DFT results

bare Ru(0001), C atom (bonded to 2 H, O and C; one of 4 alike) of intact adsorbed Si(OEt)4, coverage 0.99 per nm² | r2SCAN ΔSCF on r2SCAN+rVV10 geometries (remark: not checked against measurements) | initial-state part of the C 1s shift (relative to C bonded to 2 H, O and C in gaseous Si(OEt)4, after adding the adsorbate-free surface's work function) 2.27 eV